Calculated properties

1. clean Ru(0001) surface, reaction Ru(tmm)(CO)3 → C7H5O3Ru* + H* (by C-H scission; Ru(tmm)(CO)3 = tricarbonyl(trimethylenemethane)ruthenium) at a full inhibitor layer of butyltrihydroxysilane (bound by Si(nBu)(OH)3 → SiC4H11O3* + ½ H2; 5.1 per nm²), at a gas pressure of 10 Pa, in a 1.57 nm² simulation cell: transition-state theory on r2SCAN+rVV10 (remark: not checked against measurements; from a constrained structure, not a true saddle; the final products' energy is unknown; the inhibitors move aside, over an unknown barrier; with estimated vibrations) log10 of the net rate per site in s⁻¹, ignoring competing reactions (150 °C) -40.9, log10 of the net rate per site in s⁻¹, ignoring competing reactions (250 °C) -33.3, log10 of the net rate per site in s⁻¹, ignoring competing reactions (350 °C) -28.1
2. a-HfO2 slab with 6.7 surface OH per nm², reaction [C4H10O3Si]H* + Hf(NMe2)4 → [C4H10O3Si]Hf(NMe2)3* + HNMe2 (Hf(NMe2)4 = tetrakis(dimethylamido)hafnium) at a full inhibitor layer of butyltrihydroxysilane (bound by Si(nBu)(OH)3 + OH* → SiC4H11O3* + H2O; 4.2 per nm²), less one molecule per cell,, simulation cell cross-section 1.19 nm²: HSE06-D3(BJ)//r2SCAN+rVV10 (remark: not checked against measurements; one patch of a glass that a learned potential made; the reference layer relaxed to a lower form) transition-state energy (relative to the separated reactants) -0.78 eV, activation barrier (from the adsorbed state) 0.20 eV, reaction energy (from the separated reactants to the adsorbed products) -1.83 eV, reaction energy (from the separated reactants to the separated products) -1.31 eV
3. amorphous SiO2 dried to 1.4 free OH per nm², with strained Si atoms exposed, reaction O-H* + Hf(MeCp)2Me(OMe) → O-Hf(MeCp)2Me* + MeOH (Hf(MeCp)2Me(OMe) = methoxo(methyl)bis(methylcyclopentadienyl)hafnium), simulation cell cross-section 1.45 nm²: r2SCAN+rVV10 (remark: one patch of a glass that a learned potential made; the slab has a lower form) H-O distance at the transition state (a bond that the reaction forms) 1.20 Å, Hf-O distance at the transition state (a bond that the reaction forms) 2.60 Å, O-H distance at the transition state (a bond that the reaction breaks) 1.18 Å, lower bound on the transition state's imaginary frequency 487 cm-1
4. clean Cu(111) surface, reaction [C2H3O2]* + HfI4 → I* + [C2H3O2]HfI3* at a full inhibitor layer of acetic acid (bound by AcOH → C2H3O2* + ½ H2; 6.7 per nm²), at a gas pressure of 10 Pa, in a 1.48 nm² simulation cell: transition-state theory on optB88-vdW//r2SCAN+rVV10 (remark: not checked against measurements; from a constrained structure, not a true saddle; the top may be a constrained point on the way into the layer; with estimated vibrations) log10 of the rate constant of the reaction from the adsorbed state in s⁻¹ (250 °C) 9.7, log10 of the reaction probability per collision (250 °C) -3.7
5. Si-OH/Ge-H-terminated Si0.5Ge0.5(100), every dimer having OH on its Si and H on its Ge, on alternate sides of the row, reaction Ge-H* + MoCl5 → Ge-MoCl4* + HCl at a full inhibitor layer of (dimethylamino)trimethylsilane (bound by SiMe3(NMe2) + H* → SiC3H9* + C2H7N; 3.3 per nm²), less one molecule per cell,, simulation cell cross-section 1.22 nm²: rev-vdW-DF2//r2SCAN+rVV10 (remark: not checked against measurements; an electron may have moved between the precursor and the surface; from a constrained structure, not a true saddle; one random arrangement of the alloy) transition-state energy (relative to the separated reactants) 0.83 eV, activation barrier (from the adsorbed state) 1.83 eV, shift of the transition-state energy by the inhibitor (inhibited less uninhibited surface, each at its best site) 1.44 eV
6. bare W(110), reaction [C5H15N2Si]* + Hf(NMe2)4 → NMe2* + [C5H15N2Si]Hf(NMe2)3* (Hf(NMe2)4 = tetrakis(dimethylamido)hafnium) at a full inhibitor layer of tris(dimethylamino)(methyl)silane (bound by SiMe(NMe2)3 → SiC5H15N2* + C2H6N*; 1.3 per nm²), 1.48 nm² cell: r2SCAN+rVV10 (remark: not checked against measurements; from a constrained structure, not a true saddle) transition-state energy (relative to the separated reactants) 2.82 eV, activation barrier (from the adsorbed state) 3.75 eV
7. TiN(111), with a full layer of O in the places of the next N, and H on one O in three, carrying the product of O-H* + Ru(dmbd)(CO)3 → O-Ru(CO)3(dmbd·H)*, reaction Ru(CO)3(dmbd·H)* + H2 → RuH(CO)3* + dmbd·H2, 0.93 nm² cell: optB88-vdW//r2SCAN+rVV10 (remark: not checked against measurements; other bonds change too; the reference surface relaxed to a lower form) reaction energy (from the separated reactants to the adsorbed products) -0.23 eV, desorption energy of the gaseous product 0.63 eV
8. amorphous Si3N4 with 4.3 NH2 and 4.3 NH per nm², carrying the product of N-H* + MoO2(acac)2 → N-MoO2(acac)* + Hacac, reaction MoO2(acac)* + H2 → MoHO2* + Hacac, 2.33 nm² cell: optB88-vdW//r2SCAN+rVV10 (remark: not checked against measurements; its edge-sharing tetrahedra may be unusually reactive; one patch of a glass that a learned potential made; the precursor's own reaction is doubtful; the reference surface relaxed to a lower form; the slab has a lower form) activation barrier (from the adsorbed state) 1.39 eV, transition-state energy (relative to the separated reactants) 1.31 eV, reaction energy (from the separated reactants to the adsorbed products) 1.03 eV, reaction energy (from the separated reactants to the separated products) 1.47 eV, desorption energy of the gaseous product 0.44 eV